Calculated properties

the reaction Zr(CH3CH(CH2)CH3)CpCl2* + H* → ZrCpCl2* + CH3CH(CH3)CH3* on Al-terminated D023-ZrAl3(110)
functional: harmonic transition-state theory on r²SCAN+rVV10//rev-vdW-DF2
remark: the same calculation in rev-vdW-DF2 missed its lab check on barriers
base-10 logarithm of the per-site forward rate constant in s⁻¹ at 200 °C and unit coverages: 5.4
base-10 logarithm of the per-site forward rate constant in s⁻¹ at 300 °C and unit coverages: 6.8
base-10 logarithm of the per-site forward rate constant in s⁻¹ at 400 °C and unit coverages: 7.7
log10 of the reverse rate coefficient in s⁻¹ per surface site at 300 °C, for unit coverages of the reacting species: -2.8

interstitial O in amorphous Ga-Zn oxide (Ga:Zn = 5:1), mean over sites
functional: r2SCAN
remark: a learned potential made the glass; not checked against measurements, and a related check on crystals missed
ε(0/−2) − E_v: 0.74 eV

ZrCl₄ on clean InAs(110), coverage 0.64 per nm², intact
functional: rev-vdW-DF2//r²SCAN+rVV10
remark: the same calculation in r2SCAN+rVV10 missed its lab check
adsorption energy (negative if bound): -1.01 eV

α-cristobalite SiO2(101) with 4.9 single silanols per nm², reaction O-Si(OEt)3* → O-SiH(OEt)2* + MeCH=O (β-hydride elimination; following O-H* + Si(OEt)4 → O-Si(OEt)3* + EtOH; the grafted Si is bonded to one O of the surface), 1.63 nm² cell
functional: r²SCAN+rVV10
remark: not checked against measurements
forward activation energy: 3.20 eV
ΔE‡_rev (adsorbed products): 1.27 eV

dissociation of adsorbed AlCl₃ into AlCl₂* and Cl* on Al-terminated RuAl(100) bearing 2.5 acetylacetonate per nm², 1.61 nm² cell, acac: acetylacetonate
functional: harmonic transition-state theory on optB88-vdW//rev-vdW-DF2
remark: the same calculation in rev-vdW-DF2 missed its lab check on clean surfaces' barriers; the saddle has no imaginary mode on a rigid slab; any barrier to entering the layer is left out; may be too fast, as any rise to the separated fragments isn't counted
log₁₀ of the reaction probability per gas-surface collision at 300 °C, without blocking by the layer: 0.0

amorphous Ga-Zn oxide (Ga:Zn = 1:1), Ga atom (bonded to 4 O at 1.78 to 1.89 Å), defect-free, quenched sample 8
functional: r2SCAN
remark: such values missed their lab check; a learned potential made the glass
⁷¹Ga NMR quadrupolar coupling parameter C_Q: -17.2 MHz
EFG tensor asymmetry: 0.53

Si(100)-(2×1), with one OH and one H on each dimer, and every OH on the same side of the row, C atom (in C16H41HfN4; bonded to 2 H, N and C; one of 8 alike) of reacted Hf(NEt2)4 (turned into C16H41HfN4 (with H from the slab, on O)), coverage 0.42 per nm²
functional: r²SCAN ΔSCF on r²SCAN+rVV10 geometries
remark: its lab check passed, but had no case like this; the surface is metastable, as it has a lower form; other products may be lower
binding energy E_b of the carbon 1s level with respect to the vacuum level of the surface without adsorbates (calibrated to one measured line): 289.97 eV

PtF₆* + B* → PtF₅* + BF* step on the (111) surface of Pt
functional: r²SCAN+rVV10//rev-vdW-DF2
remark: this method puts whole depositions too far uphill
surface reaction energy ΔE, each adsorbate in its own cell: -2.97 eV